delta1-MoN, +2.25% shear deformation between [11̄00] and [112̄0] by DFT-LDA → density of states within about 0.2 eV of the Fermi level 0.523 states/eV per atom, mean Fermi velocity 6.484 10⁵ m/s, energy relative to the unstrained cell 3.725 meV/atom, shear stress 5.458 GPa
Ga₂AlBP₄ (space group Amm2, #38), uniaxial strain ∥ [010]: -1.5% by r2SCAN meta-GGA (remark: doubtful) → mean electronic relative permittivity 9.265, long-wavelength refractive index (mean over directions) 3.044